Simulation summary

Mn13Cu11O32 (C2/m)
functional: hybrid DFT (HSE06)
computed band gap: 0.40 eV

ZnAl2O4 spinel (Fd-3m)
functional: an optimally tuned hybrid with spin-orbit coupling
computed band gap: 7.53 eV

In2Rb2As2O (C2/m)
functional: hybrid DFT (HSE06)
computed band gap: 1.60 eV

TaLiO2 (R3m)
functional: DD-RSH-CAM with spin-orbit coupling
computed band gap: 2.78 eV

Ga2Sr3O6 (C2/c)
functional: hybrid DFT (HSE06)
computed band gap: 3.86 eV

MgBa2H6 (P-3m1)
functional: hybrid DFT (HSE06)
computed band gap: 3.89 eV

Pb2TeS (R-3m)
functional: hybrid DFT (HSE06)
computed band gap: 0.96 eV

Zr3AlO (Cmcm)
functional: DFT (r2SCAN)
computed band gap: 0.00 eV

uranyl fluoride (R-3m)
functional: hybrid DFT (HSE06)
computed band gap: 4.99 eV

BaSnO3 (R-3)
functional: hybrid DFT (HSE06)
computed band gap: 4.42 eV
experiment: BaSnO3 (perovskite, Pm-3m): band gap = 3.1 eV

SnCd2SiP4 (I-4)
functional: r²SCAN+rVV10
computed band gap: 1.62 eV

Pt8YLaB2 (P6/mmm)
functional: DFT (r2SCAN)
computed band gap: 0.00 eV

ZnCd2 (Fm-3m)
functional: hybrid DFT (HSE06)
computed band gap: 0.00 eV

Y2Co3P4 (P-4m2)
functional: DFT (r2SCAN)
computed band gap: 0.00 eV

Cd2HgSeS2 (Cmc21)
functional: G0W0 with spin-orbit coupling
computed band gap: 1.47 eV

ZnTaO3 (P-1)
functional: DFT (r2SCAN)
computed band gap: 2.10 eV